| formula | system | functional | remark | result |
|---|---|---|---|---|
| freestanding (101)-oriented ZrO₂ thin film 7 cation layers thick, cut from the ferroelectric orthorhombic Pca2_1 phase | without surface passivation, polar axis along [001] | r2SCAN+rVV10 | not checked against measurements; it may have no barrier to the lower form; only metastable | d_1,2 (cation layers numbered from the P+ surface) 1.823 Å; d_2,3 (cation layers numbered from the P+ surface) 1.778 Å |
| free-standing slab model of the (100) surface of polar orthorhombic Pmn2_1 HfO₂ containing 8 cation layers | indexed with a = 3.4 Å, b = 5.1 Å, c = 3.8 Å, coverage of 3 H₂O per 39 Å² on each surface | r2SCAN+rVV10 | not checked against measurements | out-of-plane distance between metal-ion layers 1 and 2, numbered from each free surface and averaged over the two 1.636 Å; out-of-plane distance between metal-ion layers 2 and 3, numbered from each free surface and averaged over the two 1.732 Å; out-of-plane distance between metal-ion layers 3 and 4, numbered from each free surface and averaged over the two 1.688 Å; out-of-plane distance between metal-ion layers 4 and 5, numbered from each free surface and averaged over the two 1.720 Å |